DFT results

Calculations on neutral mercury on the cadmium site (HgCd) (site 1 of 2) in Cd2HgZn3Se6 (space group Cm) (36-atom simulation cell, with respect to the elemental phases) with LDA (remark: doubtful: it includes the strain energy of another functional's geometry) yield an E_f of 0.67 eV. With PBEsol, we obtain for a neutral Mo-on-Si antisite in TiMoSi (space group Pnma) (24-atom cell, from the pure elements) an E_f of 3.98 eV. With PBEsol, we obtain for neutral strontium on the calcium site (SrCa) in Sr2CaAu2 (space group P4/mbm) (40-atom simulation cell, with respect to the elemental phases) an E_f of 0.14 eV. With PET-OMat-S (machine-learned potential), we obtain for a neutral magnesium vacancy (VMg) in MgZnSSe (space group P6_3mc) (32-atom simulation cell, with respect to the elemental phases) an E_f of 5.15 eV. With PBEsol, we obtain for a neutral cobalt vacancy (VCo) in ScCo4Al8 (space group I4/mmm) (26-atom simulation cell, with respect to the elemental phases) (remark: doubtful: it relaxed to a cell whose proportions differ from the given one's by over 8%) an E_f of 1.82 eV. With r²SCAN, we obtain for a neutral Sr-on-K antisite in K2SrZn2S4 (space group C2/m) (27-atom cell, from the pure elements) an E_f of 0.45 eV. With mBEEF, we obtain for a neutral Y vacancy (18-fold site) in YNi2Al3 (space group P6/mmm) (36-atom cell, from the pure elements) (remark: doubtful: it includes the strain energy of another functional's geometry) an E_f of 4.34 eV. With PBEsol, we obtain for a neutral cadmium interstitial (Cd_{i}) in Mg3Cd3STe5 (space group P3m1) (48-atom simulation cell, with respect to the elemental phases) an E_f of 1.48 eV. Calculations on neutral titanium on the indium site (TiIn) in Ti2Ir2In (space group P4/mbm) (30-atom simulation cell, with respect to the elemental phases) with r2SCAN+SOC (remark: doubtful: it includes the strain energy of another functional's geometry) yield an E_f of -0.06 eV. Calculations on neutral scandium on the bismuth site (ScBi) in Sc2Ti2BiSb (space group I4mm) (30-atom simulation cell, with respect to the elemental phases) with PBEsol yield an E_f of 2.91 eV. With PBEsol, we obtain for neutral germanium on the tin site (GeSn) (site 3 of 6) in Sn6Ge7Si3 (space group Pm) (32-atom simulation cell, with respect to the elemental phases) an E_f of -0.27 eV. With MACE-MPA-0 (machine-learned potential), we obtain for a neutral strontium vacancy (VSr) in BaSrSi (space group F-43m) (24-atom simulation cell, with respect to the elemental phases) an E_f of 1.66 eV. Calculations on neutral aluminum on the phosphorus site (AlP) (site 2 of 3) in Al7P6As (space group Imm2) (28-atom simulation cell, with respect to the elemental phases) with SCAN+rVV10 (remark: doubtful: it includes the strain energy of another functional's geometry) yield an E_f of 4.60 eV. With r²SCAN, we obtain for a neutral F interstitial in CsVF3 (space group Pm-3m) (30-atom cell, from the pure elements) an E_f of -1.24 eV. With rVV10, we obtain for a neutral hafnium vacancy (VHf) (site 1 of 2) in Hf2ZrTiS8 (space group P3m1) (36-atom simulation cell, with respect to the elemental phases) an E_f of 7.16 eV. Calculations on a neutral Si-on-C antisite in Sc2Cr2CSi2 (space group C2/m) (28-atom cell, from the pure elements) with SevenNet-0 (machine-learned potential) yield an E_f of 1.57 eV. With MACE-MPA-0 (machine-learned potential), we obtain for neutral rubidium on the cesium site (RbCs) in CsRbLa2O4 (space group P-6m2) (32-atom simulation cell, with respect to the elemental phases) an E_f of -0.09 eV. With r2SCAN+D3(BJ), we obtain for a neutral tellurium vacancy (VTe) (site 1 of 2) in TaTe2H (space group R3m) (28-atom simulation cell, with respect to the elemental phases) an E_f of 2.24 eV. Calculations on neutral carbon in an interstitial position (C_{i}) in RuPt12Pd3 (space group P4/mmm) (32-atom simulation cell, with respect to the elemental phases) with PBEsol (remark: doubtful) yield an E_f of 1.77 eV. Calculations on a neutral yttrium vacancy (VY) in YSc7 (space group Fm-3m) (32-atom host supercell, Y-rich regime) with OFR2 (remark: doubtful: it includes the strain energy of another functional's geometry) yield an E_f of 2.16 eV. With WC, we obtain for neutral selenium on the boron site (SeB) in BPSe4 (space group I-4) (30-atom simulation cell, with respect to the elemental phases) (remark: doubtful: it includes the strain energy of another functional's geometry) an E_f of 2.25 eV. With r²SCAN, we obtain for a neutral zirconium vacancy (VZr) (site 2 of 2) in Zr3Cr2N5 (space group C2/m) (30-atom simulation cell, with respect to the elemental phases) an E_f of 2.18 eV. With r²SCAN, we obtain for neutral bismuth on the palladium site (BiPd) (site 1 of 3) in Pd8In2Bi (space group P4/mmm) (33-atom simulation cell, with respect to the elemental phases) an E_f of 1.01 eV. Calculations on a neutral Cu-on-Zn antisite (5-fold site) in Ca2Cu4Zn3Al (space group P-4m2) (30-atom cell, from the pure elements) with vdW-DF-C09 (remark: doubtful: it includes the strain energy of another functional's geometry) yield an E_f of 0.54 eV. With PBEsol, we obtain for a neutral mercury vacancy (VHg) in BaHgSnS4 (space group Ama2) (28-atom simulation cell, with respect to the elemental phases) (remark: doubtful) an E_f of 3.01 eV. Calculations on a neutral magnesium vacancy (VMg) in MgPd2Ga (space group P4/mmm) (32-atom simulation cell, with respect to the elemental phases) with BEEF-vdW (remark: doubtful: it includes the strain energy of another functional's geometry) yield an E_f of 1.34 eV. With r²SCAN, we obtain for a neutral Ca vacancy (site 1 of 2) in KCa2O6I (space group R3) (40-atom cell, from the pure elements) an E_f of 9.82 eV. Calculations on a neutral strontium vacancy (VSr) in SrCa2YPt (space group P4/mmm) (30-atom simulation cell, with respect to the elemental phases) with HSE06 (remark: doubtful: it includes the strain energy of another functional's geometry) yield an E_f of 0.92 eV. Calculations on a neutral aluminum interstitial (Al_{i}) in BaZnAl3 (space group I4mm) (45-atom simulation cell, with respect to the elemental phases) with PET-MAD-S 1.6 (machine-learned potential) yield an E_f of 1.40 eV. Calculations on a neutral molybdenum vacancy (Vac_{Mo}) in VMo4Ge3 (space group C2/c) (32-atom simulation cell, with respect to the elemental phases) with r²SCAN yield an E_f of 1.20 eV. With PBEsol, we obtain for neutral iron on the niobium site (FeNb) in NbFeNiGa (space group I-4m2) (32-atom simulation cell, with respect to the elemental phases) an E_f of 0.84 eV. With MACE-MPA-0 (machine-learned potential), we obtain for neutral niobium on the aluminum site (NbAl) (site 6 of 6) in TaNb3Al12 (space group P2/m) (32-atom simulation cell, with respect to the elemental phases) an E_f of 1.93 eV.